DFT results

Task: estimate the RPBE//rev-vdW-DF2 result for the reaction SiHF* → SiF* + H* on Pt(111) (remark: not checked against measurements).
Answer: reaction energy for separately adsorbed reactants and products -0.77 eV